gallium(III) nitride (GaN), pair made of a carbon dopant on a gallium site and a zinc dopant on a gallium site / HSE06 hybrid DFT (remark: shallow levels aren't counted) / highest stable charge state q_max 1 e / lowest stable charge state 0 e
(112) AsInPd5 surface (P4/mmm), terminated by 2 Pd, with PdInAs beneath / r2SCAN meta-GGA / isotropic surface stress f (tensile positive) 1.6 N/m
K3LiSi4 (Pnma), (101) surface, ending in 2 K over K, from the bulk band edges / r2SCAN meta-GGA / conduction band minimum below the vacuum level 0.86 eV
Ge0.25Mo0.75O2 (P42/mnm), random substitutional alloy / r2SCAN+U / average sphere-integrated spin moment magnitude per Mo atom 1.18 Bohr magnetons
galena (PbS) (Fm-3m), interstitial Fe / r2SCAN+rVV10 with HSE06 band edges (remark: further charges may be stable) / number of unpaired electrons in the +3 charge state 5 / number of unpaired electrons in the +2 charge state 4 / number of unpaired electrons in the +1 charge state 3
2H-tungsten diselenide (P63/mmc), platinum dopant on a tungsten site, growth conditions giving the lowest defect formation energy / r2SCAN+rVV10 with HSE06 band edges / E_f(q = +2, EF = E_VBM) 3.35 eV / E_f(q = +1, EF = E_VBM) 2.82 eV / E_f(q = 0, EF = E_VBM) 3.04 eV / E_f(q = -1, EF = E_VBM) 3.84 eV / E_f(q = -2, EF = E_VBM) 5.22 eV / E_f(q = -3, EF = E_VBM) 7.34 eV
PZT 50/50 (Pb2ZrTiO6) (R3m), lanthanum dopant on a lead site, 3a site at x = 0, y = 0, z = 0.5, growth conditions giving the lowest defect formation energy / r2SCAN with HSE06 band edges (remark: further charges may be stable) / E_f(q = +1, EF = E_VBM) -2.06 eV
shandite-type Co3InS2Sn, vacancy on the cobalt sublattice / r2SCAN with HSE06 band edges (remark: further charges may be stable) / number of unpaired electrons in the -1 charge state 2 / number of unpaired electrons in the -2 charge state 1
orthorhombic distrontium silicide (Pnma), interstitial hydrogen atom, growth conditions giving the lowest defect formation energy / r2SCAN with HSE06 band edges / E_f(q = +1, EF = E_VBM) 0.26 eV / E_f(q = -1, EF = E_VBM) 1.30 eV
Rh2O3(II)-type gallium(III) oxide, oxygen self-interstitial, growth conditions giving the lowest defect formation energy / r2SCAN with HSE06 band edges / formation energy with the Fermi level at midgap 4.24 eV
magnesium hexafluorostannate (MgSnF6) (R-3), (10-14) surface, terminated by a half layer of F, with a half layer of F and MgSnF2 beneath / r2SCAN meta-GGA / energy of occupied surface states above the valence band maximum 1.81 eV / isotropic surface stress f (tensile positive) 0.4 N/m
Ge5As2Te8 (P-3m1), neutral Ge vacancy, site 2d at 1/3 2/3 0.74, Ge-rich / r2SCAN+rVV10 (remark: Another defect let the crystal relax to a form that is 7 meV per atom lower, so the crystal is unstable at 0 K, and these numbers are for the undistorted form) / formation energy E_f -0.38 eV